DFT results

[PET-MAD-S 1.6 (machine-learned potential)] Cd3Au4Sc2 [P-3m1] (remark: without LO-TO splitting): top optical phonon = 185 cm⁻¹
[PET-OMat-S (machine-learned potential)] Lu4Te3S4 [C2/m] (remark: without LO-TO splitting): top optical phonon = 316 cm⁻¹